1. AlH3(N(CH3)3) adsorbed on Mo(110) precovered with 5.3 Br per nm², supercell area of 1.12 nm²: rev-vdW-DF2 (remark: this method missed its lab check on clean surfaces; the layer rearranges into a higher form than its reference, and a lower one may exist; it may split as it lands; an adsorbed state may be short-lived) coverage-induced change in adsorption energy from the clean surface (positive if weaker) 0.67 eV
2. MoCl5 adsorbed on Si-terminated Mo3Si(110) precovered with 5.2 I per nm², 1.35 nm² cell: r2SCAN+rVV10//rev-vdW-DF2 (remark: the same calculation in rev-vdW-DF2 missed its lab check on clean surfaces; an adsorbed state may be short-lived; it may split as it lands; it binds differently on the clean surface) coverage-induced change in adsorption energy from the clean surface (positive if weaker) 1.86 eV